Computed values

Q: What does r2SCAN give for Sr3PuN4 in Fmm2?
A: The calculated minimum direct band gap is 0.68 eV and the bandgap calculated with spin–orbit coupling (SOC) is 0.00 eV.

Q: What does r2SCAN give for CaCoSi2 in P2_1/m, No. 11 (remark: metallic, and in good metals electrons carry most of the heat)?
A: The ratio of bulk modulus to shear modulus is 1.61, the longitudinal sound velocity is 7.19 km s⁻¹, the speed of sound (transverse waves) is 4.19 km s⁻¹, the average sound velocity is 4.64 km s⁻¹, the θ_Debye is 544 K and the theoretical minimum κL is 1.3 W/mK.